First-principles data

Calculations on an isolated pair of neutral Mg and Ca atoms (lowest electronic state found, relative to the separate atoms) with scalar-relativistic LDA (remark: not checked against measurements) yield an energy relative to the separated atoms at R = 2.6 Å of 0.853 eV, an energy relative to the separated atoms at R = 2.8 Å of 0.333 eV, an energy relative to the separated atoms at R = 3 Å of 0.023 eV, an energy relative to the separated atoms at R = 3.25 Å of -0.176 eV and an energy relative to the separated atoms at R = 3.5 Å of -0.252 eV. With DFT (r2SCAN), we obtain for a freestanding (010) thin film (t = 0.18 nm) of orthorhombic platinum silicide (Pnma) (1 atomic layer, 300 K, current along [001]) (remark: not checked against measurements; as cut, the layer is separate chains rather than a bonded sheet; partly reconstructed from the ideal cut; very sensitive to the Fermi level) a width-normalized ballistic conductance of 0.319 G₀/nm, a conductance per unit cross-section in the ballistic limit of 0.137 ×10¹⁵ S/m², a per-area ballistic conductance ratio (G/A)/(G/A)_bulk of 0.350 and a ratio of electrical conductivity to that of the bulk for a common constant relaxation time of 0.103. Calculations on an isolated neutral H–Cr atom pair (lowest electronic state found, head-on collision, by centre-of-mass energy) with scalar-relativistic r2SCAN (remark: not checked against measurements) yield a distance of closest approach at 1 eV of 1.115 angstrom, a distance of closest approach at 3 eV of 1.023 angstrom, a distance of closest approach at 10 eV of 0.845 angstrom, a distance of closest approach at 30 eV of 0.639 angstrom, a distance of closest approach at 100 eV of 0.4344 angstrom and a distance of closest approach at 300 eV of 0.2819 angstrom. With PBEsol ΔSCF on r2SCAN geometries, we obtain for the complex formed by an oxygen vacancy defect and an oxygen vacancy defect in alpha-quartz silica (charge 0, atom: O with 2 Si at 1.61 Å, 5.3 Å from the defect) (remark: such values missed their lab check) an O 1s core-electron binding energy shift (ΔCEBE) relative to the pristine lattice of -0.06 eV. Calculations on the initial uptake of HfCl4 after the inhibitor thiophene (100 Pa; a full layer wherever it stays) on bare Ru(0001) vs. a-HfO2 (6.7 OH/nm²) (precursor at 10 Pa) with transition-state theory on r2SCAN+rVV10 (no better than guessing on published processes) (remark: this method missed its lab check on sticking probabilities; first steps on ideal surfaces, not a film's selectivity; one patch of a glass that a learned potential made; the limits are for a further step that takes 1 s or no time; this approach missed its lab check on selectivity; uptake on HfO2 may be too high; uptake on Ru(0001) is rough) yield a lower bound on log10(r_uptake on Ru(0001) / r_uptake on HfO2) at 150 °C of -4.1, a lower bound on log10(r_uptake on Ru(0001) / r_uptake on HfO2) at 250 °C of -6.5, a lower bound on log10(r_uptake on Ru(0001) / r_uptake on HfO2) at 350 °C of -8.2, an upper estimate of log10 of the uptake rate on Ru(0001) relative to HfO2 at 150 °C of 0.0, an upper estimate of log10 of the uptake rate on Ru(0001) relative to HfO2 at 250 °C of 0.0 and an upper estimate of log10 of the uptake rate on Ru(0001) relative to HfO2 at 350 °C of 0.0. With r2SCAN+rVV10 with HSE06 band edges, we obtain for a phosphorus dopant on a cadmium site in wurtzite cadmium selenide (P63mc) (remark: a charge may not be stable) a ZPL of the conduction-band-to-defect transition (initial charge state +2) of 1.34 eV, a lattice reorganization energy λ (e⁻ capture, initial q = +2) of 0.44 eV and a FWHM at 300 K of the luminescence from electron capture by a centre of charge +2 of 0.36 eV. With RPBE on rescaled r2SCAN geometries, we obtain for a freestanding (110) thin film (t = 1.09 nm) of cubic iridium (Fm-3m) (8 atomic layers, with 9.5 F atoms/nm² adsorbed in an ordered layer on the top face) (remark: functionals differ widely on its moments) a DOS at EF per conductor atom of 1.26 states/(eV atom). With r2SCAN+rVV10, we obtain for a freestanding Hf0.5Zr0.5O2 membrane with (100) faces and 3 cation layers, derived from the tetragonal P42/nmc polymorph (indexed on a 3.6 × 3.6 × 5.2 Å cell, Hf and Zr in alternate planes, bare) (remark: not checked against measurements; the film left that phase as it relaxed, and what it became depends on the search; the k-mesh can miss a band edge) an ionization energy (IE) on the side with the higher vacuum energy of 7.04 eV, an ionisation potential referenced to the lower of the two faces' vacuum levels of 6.94 eV, an electron affinity referenced to the higher of the slab's two vacuum levels of 3.02 eV, a depth of the conduction band minimum below the lower of the two surface vacuum levels of 2.92 eV and a calculated energy band gap (counting any surface states) of 4.0 eV. Calculations on the reaction [C7H5O]* + HfCp(NMe2)3 → NMe2* + [C7H5O]Hf(C5H5)(NMe2)2* (HfCp(NMe2)3 = (cyclopentadienyl)tris(dimethylamido)hafnium) at a full inhibitor layer of benzaldehyde (bound by benzaldehyde → C7H5O* + ½ H2; 2.5 per nm²) on bare Ru(0001) (1.57 nm² cell) with r2SCAN+rVV10 (remark: not checked against measurements; a higher saddle may lie on the way; a surface atom is drawn up, over an unknown barrier; from a constrained structure, not a true saddle) yield a TS energy relative to separated reactants of 1.31 eV and an activation barrier from the adsorbed state of 2.32 eV. With rev-vdW-DF2, we obtain for the CHCHCCHC/Ni(111) adsorption system a shortest adsorbate-to-substrate C–Ni bond distance of 1.83 angstrom, a longest carbon-carbon bond length in the adsorbate of 1.44 angstrom and a longest C-H bond length in the adsorbate of 1.11 angstrom. With LAK on r2SCAN geometries, we obtain for a Ga atom (bonded to 4 O; 3.18 Å from the defect) at interstitial H (charge -1; as a hydroxyl; nearest metals Ga at 2.7 Å, Zn at 2.7 Å, In at 2.9 Å, In at 2.9 Å and In at 3.1 Å) in amorphous phase of In-Ga-Zn-O with 2:2:1 cation stoichiometry (remark: such values missed their lab check; a learned potential made the glass; metals trap two of the electrons, and in HSE06 such forms are almost never as stable as charge +1) a C_Q (e²qQ/h) of ⁷¹Ga of -12.2 MHz. Calculations on In_Ge at the (111) extrinsic stacking fault in cubic germanium (Fd-3m) (charge -1) with HSE06 on r2SCAN geometries (VASP) (remark: not checked against measurements) yield a segregation energy at the site closest to the fault plane (negative = bound) of 0.006 eV and a segregation energy at the lowest-energy site near the fault (negative = bound) of -0.025 eV. Calculations on a Si dangling-bond defect with one Si-Ge and two Si-Si back bonds near the interface between nitrided SiO2 and (110)-oriented Si0.75Ge0.25 epitaxially strained to Si (0.7 Å into the Si0.75Ge0.25 from interface 1) with hybrid DFT (HSE06) (remark: one site in one model; this method missed its lab check) yield a Fermi contact coupling of 29Si at the atom carrying the most spin, charge state 0 of -276.5 MHz. Calculations on anti-post-perovskite V3PN (r2SCAN structure, axes a < c < b) with hybrid DFT (HSE06) yield a ballistic-limit conductance per cross-sectional area, current crossing the (111) plane of 0.604 ×10¹⁵ S/m². Calculations on an ordered monolayer of the phosphonic acid C4H11O3P (R-PO(OH)2 → RPO3H* + ½ H2, R = butyl) on bare W(110) surface (4.04 molecules per nm², 2 per cell) with rev-vdW-DF2 yield a number of tail bonds in the gauche conformation of 0 per cell, a number of adsorbate–surface bonds averaged over the molecules of 3 per molecule and a mean O_ads–W_surf bond length of 2.28 angstrom. Calculations on the reaction [C5H4N]* + MoO2Cl2 → Cl* + [C5H4N]MoO2Cl* at a full inhibitor layer of pyridine (bound by pyridine → C5H4N* + ½ H2; 4.5 per nm²) on pristine TiN(100) (1.78 nm² cell) with r2SCAN+rVV10 (remark: not checked against measurements; from a constrained structure, not a true saddle; the top may be a constrained point on the way into the layer) yield a TS energy relative to separated reactants of 0.86 eV. Calculations on InAs (F-43m) with Ge on 1.56% of the As sites (2.8×10²⁰ cm⁻³) (periodic array of neutral dopants, at the undoped r2SCAN+rVV10 lattice, no spin-orbit coupling) with LAK on r2SCAN geometries (remark: the same calculation in HSE06 missed its lab check) yield an increase in the optical gap ΔEg,opt of 0.185 eV, a hole effective mass from the plasma frequency of 0.518 m_0 and a Drude plasma frequency of 0.860 eV. With hybrid DFT (HSE06), we obtain for a gadolinium dopant on a silicon site in zircon-type ZrSiO4 (remark: the carriers may be the host's own; a charge may not be stable; not checked against measurements) a maximum stable charge state of 3 e. Calculations on gaseous AlH2(iBu) (name: dihydrido(isobutyl)aluminium) with r2SCAN-D4//ωB97X-D3(BJ) (remark: not checked against measurements) yield an EA_adiab of 0.43 eV and a vertical detachment energy (VDE) of the anion of 1.05 eV. With r2SCAN+rVV10, we obtain for the reaction Y-O + HF → Y-F + H-O of one molecule with one Y-O bond in a-Y2Si2O7 (at one 2.22 Å bond picked as typical, with the attacked Y bonded to 7 O, and the leaving O to 1 Si and 2 Y at angles of 100° and 131° to the bond, in the product) (remark: a learned potential made the glass; other bonds change too; the molecule falls apart with no barrier; the attacked bond doesn't fully break) a distance of the departing oxygen atom from the attacked yttrium atom of 2.50 angstrom, a distance from the molecule-derived F to the attacked Y site of 2.14 angstrom, a distance between the F of the molecule and the transferred H of 3.34 angstrom and a distance between the leaving O and the transferred H of 1.00 angstrom. With DFT-PBEsol, we obtain for antipolar Pbca-ZrO2 with 12.5% of the host cations replaced by silicon (stress-free, one quasi-random Zr28Si4O64 cell) (remark: not checked against measurements) a calculated energy band gap (counting any defect levels) of 3.4 eV. Calculations on the gas-phase reaction Ge(OiPr)4 + HF → GeF(OiPr)3 + iPrOH with transition-state theory on r2SCAN-D4//PBE0-D3(BJ) (remark: not checked against measurements; the barrier from the reactants' complex may be much higher) yield a log10 of the pseudo-first-order rate constant in s⁻¹ at 100 Pa of co-reactant and 200 °C of 1.7, a log10 of the pseudo-first-order rate constant in s⁻¹ at 100 Pa of co-reactant and 300 °C of 1.9 and a log10 of the pseudo-first-order rate constant in s⁻¹ at 100 Pa of co-reactant and 400 °C of 2.0. With r2SCAN+rVV10, we obtain for the band of the twist of BH2 bonded to two Ge (one mode per cell) at the reacting site after the step BH3(g) + H* → BH2* + H2(g) (at a surface Ge atom next to Ge) on H-terminated Si(001)-(2×1) (2.4 nm² cell) (remark: not checked against measurements; this method's intensities are noisy on Si and Ge, and weak ones by twofold or more; the product may have lower forms) an out-of-plane IR intensity per cell of 0.1 km/mol. Calculations on an isolated neutral Fe–Ge atom pair (lowest electronic state found, the interaction energy over the bare nuclei's repulsion) with scalar-relativistic r2SCAN (remark: not checked against measurements) yield a φ(r = 0.6 Å) of 0.0357, a φ(r = 0.7 Å) of 0.0249, a φ(r = 0.8 Å) of 0.0173, a φ(r = 0.9 Å) of 0.0118, a φ(r = 1 Å) of 0.00805 and a φ(r = 1.1 Å) of 0.00543. With DFT (r2SCAN), we obtain for interstitial H atom in the vicinity of the a-Al2O3/a-In3GaZn2O8 interface (0.5 Å into the amorphous In3GaZn2O8 from interface 1, bonded to 1 O at charge +1, bonded to 1 In + 1 Zn at charge -1) (remark: one site in one model; one charge is only metastable; its depth differs with its charge; the same calculation in HSE06 missed its lab check) a +1/0 trap level above the valence band edge of amorphous In3GaZn2O8 of 4.07 eV and a +1/-1 trap level above the valence band edge of amorphous In3GaZn2O8 of 2.35 eV. Calculations on SiClF3 adsorbed on Si/Ti-terminated C54-TiSi2(131) (axes a < b < c) with rev-vdW-DF2 (remark: this method missed its lab check on binding energies) yield a harmonic-oscillator adsorption free energy at 10 Pa, 200 °C of 0.60 eV, a harmonic-oscillator adsorption free energy at 10 Pa, 300 °C of 0.84 eV and a harmonic-oscillator adsorption free energy at 10 Pa, 400 °C of 1.07 eV. Calculations on an O atom (bonded to 1 In, 2 Ga and 1 Zn; to 1 In and 2 Ga without the defect; 3.03 Å from the defect) at an O vacancy holding two H (charge +2; as one H on metal and a hydroxyl; the missing O was bonded to 2 In and 1 Zn; nearest metals In at 1.9 Å, Zn at 2.3 Å, In at 2.6 Å, Ga at 2.9 Å and Ga at 3.3 Å) in amorphous In-Ga-Zn oxide (In:Ga:Zn = 3:2:1) with HSE06 on r2SCAN geometries (remark: such values missed their lab check; a learned potential made the glass) yield a ¹⁷O NMR quadrupolar coupling parameter C_Q of 2.81 MHz. Calculations on O-vacancy defect near the interface of an amorphous Al2O3 film on amorphous InGaZn4O7 (5.1 Å into the amorphous Al2O3 from interface 2, at a site bonded to 3 Al) with hybrid DFT (HSE06) (remark: one site in one model; one charge is only metastable; a lower structure may be missing; this method missed its lab check) yield a +2/+1 trap level above the valence band edge of amorphous InGaZn4O7 of 4.51 eV, a (+2/+1) charge transition level below the CBM of amorphous InGaZn4O7 of -2.04 eV, a +2/+1 trap level above the valence band edge of amorphous Al2O3 of 4.33 eV, a (+2/+1) charge transition level below the CBM of amorphous Al2O3 of 1.11 eV, a +2/0 trap level above the valence band edge of amorphous InGaZn4O7 of 3.98 eV and a (+2/0) charge transition level below the CBM of amorphous InGaZn4O7 of -1.51 eV. With rev-vdW-DF2, we obtain for CH3C(CH)CH2 adsorbed on Cu(111) (remark: this method missed its lab check) a formation energy with CH4(g) and H2(g) as reference states of 4.23 eV. Calculations on a Zn atom (bonded to 4 O; 2.28 Å from the defect) at interstitial H (charge +1; as a hydroxyl; nearest metals Ga at 2.3 Å, Zn at 2.3 Å, Ga at 2.4 Å, Ga at 2.6 Å and Zn at 2.8 Å) in amorphous ternary oxide containing gallium and zinc in a mole ratio of 1 to 1 with DFT (r2SCAN) (remark: not checked against measurements; a learned potential made the glass; without the cell's charged background, about 0.2 eV higher per unit of positive charge; with the core hole its sign may differ) yield an initial-state Zn 1s binding energy relative to the average for zinc in the defect-free film of -0.02 eV and an initial-state Zn 1s core-level shift (CLS) from the same atom's binding energy in the pristine structure of 0.32 eV. Calculations on monolayer GaS on a polar monolayer of α-In2Se3-type Ga2S3 (1×1 on 1×1 cells, the polar layer strained to fit, the polar layer's dipole towards GaS, which lies on its fourfold side) with optB86b-vdW (remark: not checked against measurements) yield a binding energy between the layers of 19.37 meV/Å², a distance from the top atomic plane of the lower layer to the bottom atomic plane of the upper layer of 3.120 angstrom and an electrostatic potential jump across the slab, top minus bottom vacuum of 1.433 V. Calculations on complex of one oxygen vacancy and 2 fluorine atoms near the a-Al2O3/a-SiO2 interface (1.2 Å into the amorphous Al2O3 from interface 1) with HISS (remark: one site in one model; shallow levels aren't counted; includes a wider rearrangement of the stack) yield a stable defect charge from VBM to CBM of amorphous Al2O3 of 0.00 e.